- WF6 in Pnma, (100)-oriented surface: r²SCAN+rVV10 γ_surf 0.14 J/m²